Formula	Space group	Functional	Result
CaInAlS4	Cmcm	r²SCAN shifted to the HSE06 gap	refractive index along the a axis at 589 nm 2.18; refractive index n along [010] at λ = 589 nm 2.29; refractive index for 589 nm light polarised parallel to the c-axis 2.30
rhombohedral K4Se8Tb3Tm	R-3m, no. 166	r²SCAN+rVV10 shifted to the HSE06 gap	ordinary-ray index of refraction at a wavelength of 589 nm 2.49; refractive index for 589 nm light polarised parallel to the c-axis 2.31
trigonal As2O6Tl3Y	P-3m1, no. 164	r²SCAN shifted to the HSE06 gap	ordinary-ray index of refraction at a wavelength of 589 nm 2.25; refractive index for 589 nm light polarised parallel to the c-axis 2.29
triclinic Br6HgU	P-1, no. 2	r²SCAN+U shifted to the HSE06 gap	index of refraction at 589 nm for polarization perpendicular to the ac-plane 2.07; refractive index for 589 nm light polarised at an angle of 49° to the a-axis 2.13; index of refraction at 589 nm for light polarized 27° from the c-axis 2.25
hexagonal AlNiS7Y3	P63, no. 173	r²SCAN shifted to the HSE06 gap	ordinary-ray index of refraction at a wavelength of 589 nm 2.55; refractive index for 589 nm light polarised parallel to the c-axis 2.61
scheelite LuNbO4	I41/a	r²SCAN shifted to the HSE06 gap	ordinary-ray index of refraction at a wavelength of 589 nm 2.20; refractive index for 589 nm light polarised parallel to the c-axis 2.10
LaZnInSe3	P21/m	r²SCAN+rVV10 shifted to the HSE06 gap	index of refraction at 589 nm for light polarized 48° from the c-axis 3.12; refractive index n along [010] at λ = 589 nm 3.14; refractive index for 589 nm light polarised at an angle of 39° to the a-axis 3.34
triclinic PON (phosphorus oxynitride)	P1, no. 1	r²SCAN shifted to the HSE06 gap	refractive index for 589 nm light polarised at an angle of 39° to the a-axis 1.71; refractive index for 589 nm light polarised at an angle of 39° to the b-axis 1.74; index of refraction at 589 nm for light polarized 9° from the c-axis 1.81
monoclinic CaF5V	C2/c, no. 15	r²SCAN+U shifted to the HSE06 gap	refractive index for 589 nm light polarised parallel to the c-axis 1.44; refractive index n along [010] at λ = 589 nm 1.48; refractive index n at 589 nm for polarisation normal to (100) 1.50
FeSc2PuO8	Cmmm	r²SCAN+U shifted to the HSE06 gap	refractive index along the a axis at 589 nm 2.63; refractive index n along [010] at λ = 589 nm 2.38; refractive index for 589 nm light polarised parallel to the c-axis 2.88
tetragonal As4BeSi2Zn	I-4, no. 82	r²SCAN shifted to the HSE06 gap	ordinary-ray index of refraction at a wavelength of 589 nm 3.53; refractive index for 589 nm light polarised parallel to the c-axis 3.57
BiHgI	C2/m	r²SCAN+rVV10 shifted to the HSE06 gap	refractive index for 589 nm light polarised at an angle of 17° to the a-axis 3.27; refractive index n along [010] at λ = 589 nm 4.00; index of refraction at 589 nm for light polarized 11° from the c-axis 4.49